Calculated properties

1. a-SiO₂ at a surface coverage of 4.1 OH/nm², reaction O-H* + SiMe4 → O-SiMe3* + CH4 (first ligand exchange), 1.45 nm² supercell: RPBE//r²SCAN+rVV10 (remark: not checked against measurements; one patch of a glass that a learned potential made; the reference surface relaxed to a lower form) pre-reaction adsorption energy (negative = energetically favorable) 0.37 eV, overall reaction energy ΔE (isolated reactants → isolated products) -1.11 eV, reaction energy from separated reactants to separated products at the most favorable site found -0.95 eV, E(adsorbed products before desorption) − E(separated reactants) -0.93 eV, desorption energy E_des of the gaseous product -0.18 eV
2. H-covered Ge(110) surface, apart from the reacting sites, reaction GeH3SiH3(g) → GeH2SiH3* + H* (dissociative adsorption) at two bonded surface atoms (bare Ge and bare Ge), 1.36 nm² surface cell: RPBE//r²SCAN+rVV10 (remark: not checked against measurements) ΔE_ads before reaction (negative if bound) 0.22 eV, E(product) − E(separated reactants) -0.80 eV
3. (100) silicon with a 2×1 dimer reconstruction and every dimer atom singly I-terminated, etch step (*Si)2(*SiI)SiI + HCl(g) → (*Si)2SiICl + *SiHI (HCl breaking the Si-Si dimer bond), 1.18 nm² surface cell: HSE06-D3(BJ)//r²SCAN+rVV10 (remark: not checked against measurements; includes the strain of a crowded layer) energy of adsorption before reaction (negative = favourable) -0.24 eV, energy change on forming the product from the separated reactants 1.01 eV